DFT results

zincblende Ge₀.₅Si₀.₅, yttrium atom occupying a germanium lattice site
functional: r2SCAN
d_min(Y–Si), q = 0: 2.72 Å
magnitude of the Y displacement from its lattice site for defect charge 0: 1.09 Å
d_min(Y–Si), q = -1: 2.73 Å
magnitude of the Y displacement from its lattice site for defect charge -1: 1.07 Å